{"compound": "regular Si-Si bond with added F near the SiO₂/Si(001) interface (model 2)", "system": "1.9 Å into the Si from interface 1", "method": "HSE06", "remark": "one site in one model; a metastable level; this method missed its lab check", "transition level above valence band of Si (+1/0) [eV]": 1.06}
{"compound": "silicon vacancy close to the Si(001)/Si₄O₅N₂ interface", "system": "1.0 Å into the Si from interface 1", "method": "HISS", "remark": "one site in one model; one charge is only metastable; a nearby site is lower; a lower state of another sort isn't counted; the same calculation in HSE06 missed its lab check", "transition level above valence band of Si (0/-1) [eV]": 1.56, "transition level above valence band of Si (-1/-2) [eV]": 1.92}
{"compound": "silicon vacancy with 2 added hydrogen atoms near the interface of Si₂N₂O on silicon(001)", "system": "3.5 Å into the Si from interface 1", "method": "TASK", "remark": "one site in one model; includes a wider rearrangement of the stack; a broken-symmetry spin state; the same calculation in HSE06 missed its lab check", "transition level above valence band of Si (0/-1) [eV]": 0.53}
{"compound": "(V_O + 2H) defect near the interface of HfSiO₄ with the Si(001) substrate", "system": "0.4 Å into the amorphous HfSiO4 from interface 1, the upper (001) face of Si against HfSiO4", "method": "HISS", "remark": "one site in one model; the passivant doesn't stay bonded at the defect; its depth differs with its charge; the same calculation in HSE06 missed its lab check", "transition level above valence band of Si (+2/0) [eV]": 0.72}